Calculated properties

According to DFT-PBEsol, ordered GaP₀.₅As₀.₅ in No. 156 has a bulk modulus of 76 GPa.
According to PET-OMat-S (machine-learned potential), Al₃P₂As in No. 156 has a bulk modulus of 77 GPa.
At the PET-OMAD-S (machine-learned potential) level, B2 RuTi in Pm-3m shows a bulk modulus of 206 GPa.
At the DFT-PBEsol level, VFe₂Ga in No. 225 shows a bulk modulus of 248 GPa.